DFT results

Formula	Symmetry	System	Functional	Remark	Result
CaRh2Si2	I4/mmm, No. 139	Ge at the Si position, 1 in 10	PET-MAD-S 1.6 (machine-learned potential)	-	substitution energy 0.43 eV
Zr3NO(0001) surface	R-3, No. 148	10.4 Å film	HSE06	doubtful: it includes the strain energy of another functional's geometry	surface energy 1.76 J/m²